Calculated properties

We ran HSE06 ΔSCF on r2SCAN+rVV10 geometries on a Xe atom (bonded to 2 F) of intact adsorbed XeF2 on bare GaN(10-10) surface (adsorbed at an areal density of 1.01/nm²) (remark: not checked against measurements; at best metastable, as a reacted form is lower; less sure, as electrons probably drifted into a level that the hole pulls down) and found that its Xe 3d5/2 chemical shift referenced to the xenon atom bonded to 2 F in the free XeF2 molecule is -3.63 eV.